Crystal; Symmetry; System; Functional; Remark; Result
Cu₃NiAl₆; Amm2, #38; -; PET-OMat-S (machine-learned potential); -; min. optical phonon freq. at Γ (imag. as negative) 76.54 cm^-1
YRuO3; Pnma; -; TM; -; enthalpy of formation -2.30 eV/atom
Ta₃Co₄Ge₂Si₂; Immm, #71; in the Zr₃Co₄Ge₂Si₂ lattice; HSE06 hybrid DFT; -; calculated band-gap energy 0.00 eV
Nb₄WCr₃N₄; Amm2, #38; -; HSE06 hybrid DFT; -; enthalpy of formation -0.60 eV/atom
WNiCoCu; F4̄3m, #216; -; HSE06 hybrid DFT; doubtful; net spin moment 0.50 μB/atom
Heusler FeCo2Ge; Fm-3m; -; DFT-LDA; -; "average electron speed at the Fermi level 1.814 10⁵ m/s; spin polarization around the Fermi energy -71.27 %; max. atomic spin moment ms 2.655 Bohr magnetons"
KMg₄As₃; R3̄m, #166; -; WC; doubtful: it includes the strain energy of another functional's geometry; enthalpy of formation -0.67 eV/atom
SrVF₆; Fm3̄m, #225; -; PET-OMat-S (machine-learned potential); -; "Hill-averaged shear modulus GH 18.20 GPa; Young's modulus E in the Hill approximation 48.59 GPa; elastic constant C11 124.9 GPa; elastic constant C12 11.00 GPa; elastic constant C44 6.33 GPa; isotropic Poisson ratio (VRH) 0.335"